1. InAs in F-43m, Y on In's site at the coherent twin boundary on (111), a rotation twin, charge 0: PBEsol on r2SCAN geometries (remark: not checked against measurements) segregation energy at the site closest to the fault plane (negative = bound) -0.065 eV
2. carborundum in P6_3mc, tellurium occupying the silicon site at a single Shockley fault with (3,1) stacking on the (0001) plane, 4H polytype, Zhdanov numbers counted towards the Si face, charge 0: PBEsol on rescaled r2SCAN geometries (VASP) (remark: not checked against measurements; a lower structure may be missing) ΔE_seg = E(site nearest fault plane) − E(bulk cubic site) -0.189 eV
3. Mn in place of one Mo atom 0.7 Å below the stepped Mo(321) surface: r2SCAN+rVV10 on rescaled rev-vdW-DF2 geometries (remark: the same calculation in rev-vdW-DF2 missed its lab check on pure metals; reference state: its moment differs between functionals, so its structure may too) energy change on moving the impurity to this site from an equivalent site 4.0 Å below the surface -0.53 eV
4. Ni/Si-terminated NiSi(111) with one Ni atom 1.7 Å below the surface replaced by Hf, axes b < a < c, Hf relaxes off the site: RPBE on rescaled rev-vdW-DF2 geometries (remark: the same calculation in rev-vdW-DF2 missed its lab check on pure metals; a host atom moved far off its site; reference state: metastable, as a structure with a displaced host atom lies lower) energy change on moving the impurity to this site from an equivalent site 4.0 Å below the surface -1.03 eV
5. cadmium(II) telluride in F-43m, Cl substituting for Te at an intrinsic stacking fault (ISF) on (111), charge +1: DFT (r2SCAN) (remark: not checked against measurements) dopant segregation energy at the site closest to the fault plane, taken from the side of the polar fault with the lower dopant energy, negative values meaning segregation is favored -0.008 eV, dopant segregation energy at the most favorable site near the fault, taken from the side of the polar fault with the lower dopant energy, negative values meaning segregation is favored -0.012 eV
6. elemental ruthenium in P6_3/mmc, Ta replacing Ru at the I1 fault, (0001) plane,: DFT (r2SCAN) (remark: not checked against measurements) segregation energy at the site closest to the fault plane (negative = bound) -0.200 eV
7. AlN in P63mc, Ga on Al's site at the prismatic stacking fault on (11-20), with a shift of 1/2[1-101], charge 0: DFT (r2SCAN) (remark: not checked against measurements) segregation energy at the site closest to the fault plane (negative = bound) -0.055 eV
8. Nb in Im-3m, Ca on Nb's site at the top of the slip by 1/2[1-11] on (110): RPBE on r2SCAN geometries (remark: not checked against measurements) segregation energy at the site closest to the fault plane (negative = bound) -0.510 eV
9. Cu in Fm-3m, Cu vacancy at the intrinsic stacking fault on (111): DFT (r2SCAN) (remark: not checked against measurements) segregation energy at the site closest to the fault plane (negative = bound) -0.010 eV
10. titanium(III) nitride in Fm-3m, niobium on the titanium sublattice at the γus configuration for (110) slip by 1/2[1-10]: RPBE on r2SCAN geometries (remark: not checked against measurements) segregation energy at the site closest to the fault plane (negative = bound) -0.109 eV
11. titanium in P6_3/mmc, Nb_Ti at the (0001) I2 stacking fault: RPBE on r2SCAN geometries (remark: not checked against measurements) segregation energy at the site closest to the fault plane (negative = bound) -0.179 eV
12. tungsten silicide in I4/mmm, Al substituting for Si at the (110) stacking fault, with a shift of 1/4[1-11]: DFT (r2SCAN) (remark: not checked against measurements) segregation energy at the site closest to the fault plane (negative = bound) -0.183 eV
13. gold in Fm-3m, platinum on the gold sublattice at the γus configuration for (111) slip by 1/6[11-2]: RPBE on r2SCAN geometries (remark: not checked against measurements) segregation energy at the site closest to the fault plane (negative = bound) 0.054 eV, ΔE_seg (most favorable site near the fault, negative = segregation favored) 0.004 eV
14. W in Im-3m, Ag on W's site at the coherent twin boundary on (112): RPBE on r2SCAN geometries (remark: not checked against measurements) segregation energy at the site closest to the fault plane (negative = bound) -0.238 eV, ΔE_seg (most favorable site near the fault, negative = segregation favored) -0.544 eV
15. elemental tantalum in Im-3m, Ag_Ta at the (112) CTB, after sliding sideways from the ideal structure: DFT (r2SCAN) (remark: not checked against measurements) segregation energy at the site closest to the fault plane (negative = bound) 0.000 eV
16. Co/Si-terminated CoSi(100) with one Co atom 3.0 Å below the surface replaced by Ag: RPBE on rescaled rev-vdW-DF2 geometries (remark: the same calculation in rev-vdW-DF2 missed its lab check on pure metals) energy change on moving the impurity to this site from an equivalent site 4.3 Å below the surface -0.26 eV